{"compound": "IrO2(OH)", "space_group": "C2/c, no. 15", "method": "r2SCAN", "volume per atom [Å3/atom]": 8.9}
{"compound": "Be35NiSe36", "space_group": "P1, no. 1", "method": "r2SCAN", "magnetic moment [μB/atom]": 0.00}
{"compound": "Ca2PdGa3", "space_group": "Cm, no. 8", "method": "r2SCAN", "volume per atom [Å3/atom]": 20.7}
{"compound": "V2AlN", "space_group": "P63/mmc, no. 194", "method": "r2SCAN", "max. atomic moment [Bohr magnetons]": 0.72, "μ_0M_s [T]": 0.00, "magnitude of the spin polarization at the Fermi level [%]": 0.00, "energy change from FM to the most stable non-FM ordering [meV per magnetic atom]": -14}
{"compound": "Sc3Se", "space_group": "P-6m2, no. 187", "method": "r2SCAN", "max. atomic moment [Bohr magnetons]": 0.31, "μ_0M_s [T]": 0.22, "magnitude of the spin polarization at the Fermi level [%]": 21, "energy change from FM to the most stable non-FM ordering [meV per magnetic atom]": 8}
{"compound": "NaSr2Pd", "space_group": "C2/m, no. 12", "method": "r2SCAN", "incompressibility [GPa]": 15}
{"compound": "Mg4ZnO5", "space_group": "C2/m, no. 12", "method": "HSE06+D3", "magnetic moment [μB/atom]": 0.00}
{"compound": "zinc carbodiimide", "space_group": "R-3m, no. 166", "method": "HSE06", "theoretical minimum direct band gap [eV]": 4.77}
{"compound": "Y2AuSn", "space_group": "Amm2", "system": "(110) surface", "method": "r2SCAN", "work function [eV]": 3.61}
{"compound": "MgMnSiO4", "space_group": "Pnma", "system": "(100) surface", "method": "r2SCAN+U", "surface formation energy [J m⁻²]": 0.92}
{"compound": "RhBO3", "space_group": "R-3c, no. 167", "system": "element: B", "method": "r2SCAN, initial state alone", "mean initial-state EB(B 1s) [eV]": 187.94, "site-to-site spread (max − min) of B 1s binding energies in the initial-state approximation [eV]": 0.00}
{"compound": "Zn2TeSe", "space_group": "P-4m2, no. 115", "system": "silver substituting for zinc", "method": "the study of a defect (r2SCAN+rVV10, against HSE06's band edges)", "E_form (mid-gap Fermi level, growth conditions favoring the defect) [eV]": 0.35}